Calculations on wurtzite-phase Al0.75Sc0.25N in which arsenic occupies 8.33% of the anion positions (zero pressure, one Al36Sc12N44As4 SQS) with r²SCAN+rVV10 yield an effective coordination number of arsenic of 4.3 and a mean bond length of arsenic atoms of 2.426 Å.